crystal; system; functional; remark; result
interstitial N at the coincidence interface of tetragonal MoSi2(110) with N-terminated WC-type TaN(0001); one solute atom per 0.71 nm², matched at 4:9 surface cells, rotated by 0.1°, TaN strained by 2.8% and 2.5%; RPBE; "the same calculation in r2SCAN missed its lab check; an idealized interface, with no sites tried inside the TaN; the fracture surfaces are metastable"; Rice-Wang strengthening energy per solute atom (positive = strengthening, negative = embrittling), solute remaining on the TaN surface 1.31 eV
phosphorus at the coincidence-lattice interface of iridium (111) with the titanium-terminated (111) face of TiN; 1 solute per 1.02 nm², 16:13 surface unit cell match, twist angle 13.9°, TiN strain 0.8% and 0.8%; RPBE; "the same calculation in r2SCAN missed its lab check; an idealized interface, with no sites tried inside the TiN; the conductor would break within itself first"; Rice-Wang strengthening energy per solute atom (positive = strengthening, negative = embrittling), solute remaining on the TiN surface -2.33 eV
aluminum at the Σ5 (310)[001] symmetric tilt grain boundary in fcc rhodium; solute concentration at the boundary of 1 atom/0.91 nm²; RPBE; only its sign in r2SCAN was checked against measurements; Δ(2γ_int) per solute atom in the Rice-Wang model, solute at its most stable site on either fracture surface (negative = embrittling) -0.07 eV
Co segregant at the coincidence interface between Rh(111) and β-Si3N4(0001); 1 solute per 1.56 nm², 25:3 surface unit cell match, twist angle 30°, Si3N4 strain 2% and 2%; PBEsol; "the same calculation in r2SCAN missed its lab check; an idealized interface, with no sites tried inside the Si3N4"; Rice-Wang change in work of separation per solute atom, solute on the Rh fracture surface (negative if embrittling) 0.01 eV
B at the coincidence interface of Ir(111) with β-Si3N4(0001); one solute atom per 1.60 nm², matched at 25:3 surface cells, rotated by 30°, Si3N4 strained by 3.2% and 3.2%; PBEsol; "the same calculation in r2SCAN missed its lab check; an idealized interface, with no sites tried inside the Si3N4; the fracture surfaces are metastable; includes a transfer of charge that parted faces wouldn't have"; Rice-Wang strengthening energy per solute atom (positive = strengthening, negative = embrittling), solute remaining on the Si3N4 surface 1.63 eV
Mo substituting for Ti at the (011) twin boundary in C54 TiSi2; one solute atom per 1.13 nm², with a the shortest axis and c the longest; r2SCAN; not checked against measurements; "Δ(2γ_int) per solute atom in the Rice-Wang model, solute at its most stable site on either fracture surface (negative = embrittling) -0.09 eV; change in the Griffith work of interfacial separation due to the solute (most stable site on either fracture surface) -0.01 J/m^2; surface segregation energy from a substitutional site in bulk TiSi2, solute at its most stable site on either fracture surface (negative if bound) -0.03 eV"
Cl at the Σ17(410)[001] STGB in fcc Cu; solute concentration at the boundary of 1 atom/0.79 nm²; RPBE; only its sign in r2SCAN was checked against measurements; ΔW_sep per solute atom (Rice-Wang), as-cleaved solute site, negative for embrittlement -2.68 eV
Cl substituting for Co at the CoAl(110)/Si-terminated 3C-SiC(111) coincidence interface; 1 solute per 0.90 nm², 8:11 surface unit cell match, twist angle 12.4°, SiC strain 3.1% and -3.3%; RPBE; "the same calculation in r2SCAN missed its lab check; an idealized interface, with no sites tried inside the SiC; the host has moments that may be an artifact; the interface was relaxed in a higher electronic state"; Rice-Wang strengthening energy per solute atom (positive = strengthening, negative = embrittling), solute remaining on the CoAl surface -2.71 eV
interstitial C at the coincidence interface of tetragonal WSi2(110) with Ti-terminated TiN(111); 1 solute per 0.71 nm², 4:9 surface unit cell match, twist angle 0.2°, TiN strain 1.2% and 0.4%; PBEsol; "the same calculation in r2SCAN missed its lab check; an idealized interface, with no sites tried inside the TiN; the conductor would break within itself first"; Rice-Wang strengthening energy per solute atom (positive = strengthening, negative = embrittling), solute remaining on the TiN surface -0.77 eV
interstitial fluorine at the coincidence boundary between NiAl(110) and the O-terminated (0001) surface of α-quartz SiO2; 1 solute per 1.74 nm², 15:8 surface unit cell match, twist angle 30°, SiO2 strain 2.9% and 0.8%; PBEsol; "the same calculation in r2SCAN missed its lab check; an idealized interface, with no sites tried inside the SiO2; the partner has distorted; the fracture surfaces are metastable; the conductor would break within itself first; the bare oxygen-rich face may have a lower form"; Rice-Wang strengthening energy per solute atom (positive = strengthening, negative = embrittling), solute remaining on the NiAl surface -1.42 eV
substitutional S on the Sc site at the Al3Sc(111)/Ru(0001) coincidence interface; area per solute 0.87 nm², surface cell ratio 3:13, relative rotation 16.1°, residual Ru strain 2.7% / 2.7%; r2SCAN; "this method missed its lab check; an idealized interface, with no sites tried inside the Ru; the conductor would break within itself first"; "Rice-Wang change in work of separation per solute atom, solute on the Ru fracture surface (negative if embrittling) -1.72 eV; W_sep(segregated) − W_sep(clean), solute on the Ru free surface -0.32 J/m^2"
Co at the coincidence interface of Cu(111) with bcc Ta(110); area per solute 0.78 nm², surface cell ratio 14:10, relative rotation 10.2°, residual Ta strain 3.1% / -2.7%; RPBE; "the same calculation in r2SCAN missed its lab check; an idealized interface, with no sites tried inside the Ta; the conductor would break within itself first"; Rice-Wang change in work of separation per solute atom, solute on the Ta fracture surface (negative if embrittling) -0.13 eV
interstitial N solute at the [001] Σ5 (210) symmetric tilt grain boundary in L1₂-structured Al3Sc; solute concentration at the boundary of 1 atom/1.12 nm²; RPBE; not checked against measurements; ΔW_sep per solute atom (Rice-Wang), as-cleaved solute site, negative for embrittlement -0.13 eV
F at the coincidence interface of Cu(111) with N-terminated TiN(111); one solute atom per 0.66 nm², matched at 4:3 surface cells, rotated by 30°, TiN strained by -2.4% and -2.4%; RPBE; "the same calculation in r2SCAN missed its lab check; an idealized interface, with no sites tried inside the TiN"; Rice-Wang change in work of separation per solute atom, solute on the Cu fracture surface (negative if embrittling) -1.41 eV
interfacial Ti in the Ru(0001)/N-TiN(111) coincidence interface (N-terminated TiN); 1 solute per 1.01 nm², 16:13 surface unit cell match, twist angle 13.9°, TiN strain 0.3% and 0.3%; PBEsol; "the same calculation in r2SCAN missed its lab check; an idealized interface, with no sites tried inside the TiN"; Rice-Wang strengthening energy per solute atom (positive = strengthening, negative = embrittling), solute remaining on the TiN surface -1.12 eV
O at the coincidence interface of Ru(0001) with Si-terminated 3C-SiC(111); one solute atom per 0.76 nm², matched at 4:3 surface cells, rotated by 30°, SiC strained by 1.4% and 1.4%; RPBE; "the same calculation in r2SCAN missed its lab check; an idealized interface, with no sites tried inside the SiC; includes a transfer of charge that parted faces wouldn't have"; Rice-Wang strengthening energy per solute atom (positive = strengthening, negative = embrittling), solute remaining on the SiC surface -2.45 eV
In at the (10-12)[1-210] symmetric tilt grain boundary in hcp Ru; one solute atom per 0.69 nm²; RPBE; only its sign in r2SCAN was checked against measurements; ΔW_sep per solute atom (Rice-Wang), as-cleaved solute site, negative for embrittlement -0.71 eV
Mg solute atom at the Σ3 (111) symmetric tilt grain boundary about [1-10] in fcc Al; solute concentration at the boundary of 1 atom/0.83 nm²; PBEsol; only its sign in r2SCAN was checked against measurements; Δ(2γ_int) per solute atom in the Rice-Wang model, solute at its most stable site on either fracture surface (negative = embrittling) -0.27 eV
B-for-Si substitution at the (103)[010] symmetric tilt grain boundary in WSi2 with the C11b structure; solute concentration at the boundary of 1 atom/1.00 nm²; PBEsol; not checked against measurements; Δ(2γ_int) per solute atom in the Rice-Wang model, solute at its most stable site on either fracture surface (negative = embrittling) -0.17 eV
Ag segregant at the coincidence interface between Cu(111) and β-Si3N4(0001); 1 solute per 0.50 nm², 9:1 surface unit cell match, twist angle 0°, Si3N4 strain -0.3% and -0.3%; PBEsol; "the same calculation in r2SCAN missed its lab check; an idealized interface, with no sites tried inside the Si3N4; the conductor would break within itself first; the fracture surfaces are metastable"; Rice-Wang change in work of separation per solute atom, solute on the Cu fracture surface (negative if embrittling) -0.46 eV
Cl at the Ir(111)/TaN(0001) coincidence interface with Ta-terminated WC-type TaN; 1 solute per 1.02 nm², 16:13 surface unit cell match, twist angle 13.9°, TaN strain 2.7% and 2.7%; r2SCAN; "this method missed its lab check; an idealized interface, with no sites tried inside the TaN; the host has moments that may be an artifact; the conductor would break within itself first"; "Rice-Wang strengthening energy per solute atom (positive = strengthening, negative = embrittling), solute remaining on the TaN surface -7.14 eV; solute effect on work of separation, ΔW_sep per unit area, solute on the TaN cleavage surface -1.12 J/m^2"
Mn solute atom in the [001]-tilt Σ5 (210) symmetric grain boundary of bcc Mo; solute concentration at the boundary of 1 atom/0.89 nm²; RPBE; "only its sign in r2SCAN was checked against measurements; the fracture surfaces are metastable"; Δ(2γ_int) per solute atom in the Rice-Wang model, solute at its most stable site on either fracture surface (negative = embrittling) -0.41 eV
N at the Σ5 (001) twist grain boundary in fcc Ir; one solute atom per 0.74 nm²; RPBE; only its sign in r2SCAN was checked against measurements; ΔW_sep per solute atom (Rice-Wang), as-cleaved solute site, negative for embrittlement -2.12 eV
Mn_Si at the (110) twin boundary of MnP-type NiSi; solute concentration at the boundary of 1 atom/0.68 nm²; RPBE; "not checked against measurements; the fracture surfaces are metastable"; ΔW_sep per solute atom (Rice-Wang), as-cleaved solute site, negative for embrittlement 0.24 eV